First-principles data

compound; case; theory; remark; initial-state In 1s binding-energy shift (relative to its element's mean in the defect-free film) [eV]; initial-state In 1s binding-energy shift (relative to the same atom without the defect) [eV]
low-density a-InGaZnO4 (ρ = 4.75 g/cm³); "In atom (bonded to 5 O and 1 H; to 5 O without the defect; 1.92 Å from the defect) at interstitial H (charge -1; as H on metal; nearest metals In at 1.9 Å, In at 1.9 Å, Ga at 3.2 Å, Ga at 3.2 Å and Zn at 3.3 Å)"; r2SCAN; "not checked against measurements; a learned potential made the glass; usually not the lowest form at this charge; includes a lasting rearrangement of the glass; without the cell's charged background, about 0.2 eV higher per unit of positive charge; with the core hole its sign may differ"; -0.39; -0.41